Calculated properties

TiHf3Se8 (C2/m), keeping the Hf3ZrSe8 lattice / LDA / mean distance to the closest neighbouring atom 2.564 angstrom / mean Ti-site bond distance (CN = 6) 2.552 angstrom
Ga3AlSb4 (Pmm2), +1.5% uniaxial strain along [010], other dimensions held / PBEsol / mean distance to the closest neighbouring atom 2.660 angstrom / d_min(Sb–first shell) 2.656 angstrom / longest Sb–X distance (X = first-shell neighbor) 2.687 angstrom
BiAgCl4, sheet / PBEsol / mean distance to the closest neighbouring atom 2.689 angstrom / thickness between the outermost atoms 3.220 angstrom / unit cell dimension a 3.970 angstrom / length of lattice vector b 7.035 angstrom / mean Ag-site bond distance (CN = 6) 2.768 angstrom
BST50 (BaSrTi2O6) (I4mm), +4.5% shear deformation between [001] and [100] / PBE / mean distance to the closest neighbouring atom 2.037 angstrom / d_min(Sr–first shell) 2.676 angstrom / longest Sr–X distance (X = first-shell neighbor) 3.110 angstrom
Li2SrNb2O7 (Cmcm), -1.5% uniaxial strain along [010], other dimensions held / PBEsol / mean distance to the closest neighbouring atom 1.992 angstrom / d_min(Nb–first shell) 1.859 angstrom / longest Nb–X distance (X = first-shell neighbor) 2.100 angstrom
PbZrBa2O6 (P4/mmm), keeping the Ba2ZrTiO6 lattice / PBE / mean distance to the closest neighbouring atom 2.227 angstrom / mean Pb-site bond distance (CN = 6) 2.084 angstrom
VMgAsO6 (Cm), +1.5% axial strain along [001] at fixed cross-section / r2SCAN / mean distance to the closest neighbouring atom 1.736 angstrom / d_min(As–first shell) 1.653 angstrom / longest As–X distance (X = first-shell neighbor) 1.870 angstrom
Ti3ZrSi4 (Pm), +2.4% biaxial strain parallel to (100), zero out-of-plane strain / PBE / mean distance to the closest neighbouring atom 2.555 angstrom / d_min(Si–first shell) 2.455 angstrom / longest Si–X distance (X = first-shell neighbor) 2.909 angstrom
WNbS4 (P-6m2), +4.5% biaxial strain parallel to (0001), zero out-of-plane strain / PBE+D3(BJ) / mean distance to the closest neighbouring atom 2.472 angstrom / d_min(W–first shell) 2.459 angstrom / longest W–X distance (X = first-shell neighbor) 2.459 angstrom
hafnium tetrachloride (HfCl4) (P2/c) / r²SCAN+D3(BJ) (remark: doubtful) / mean distance to the closest neighbouring atom 2.368 angstrom
GeSi3O8 (C2), -2.25% biaxial strain in the (001) plane, other dimensions held / PBEsol / mean distance to the closest neighbouring atom 1.634 angstrom / d_min(O–first shell) 1.620 angstrom / longest O–X distance (X = first-shell neighbor) 1.743 angstrom
TiSi3O8 (P-4m2), on the lattice of GeSi3O8 / r2SCAN / mean distance to the closest neighbouring atom 1.602 angstrom / mean Ti-site bond distance (CN = 4) 1.760 angstrom
Cd8Se3Te5 (Pm), -3.6% axial strain along [010] at fixed cross-section / r2SCAN / mean distance to the closest neighbouring atom 2.696 angstrom / d_min(Te–first shell) 2.768 angstrom / longest Te–X distance (X = first-shell neighbor) 2.818 angstrom
2H-gold, +3.6% shear deformation between [1-100] and [0001] / PBE / mean distance to the closest neighbouring atom 2.912 angstrom / d_min(Au–first shell) 2.912 angstrom / longest Au–X distance (X = first-shell neighbor) 3.035 angstrom
trigonal tellurium (P3121), (0001) plane strained biaxially by +1% / PBE+D3(BJ) (remark: doubtful) / mean distance to the closest neighbouring atom 2.930 angstrom / d_min(Te–first shell) 2.930 angstrom / longest Te–X distance (X = first-shell neighbor) 2.930 angstrom
SnGeS2 (Pmc21), keeping the PbGeS2 lattice / rev-vdW-DF2 / mean distance to the closest neighbouring atom 2.512 angstrom / mean Sn-site bond distance (CN = 8) 3.111 angstrom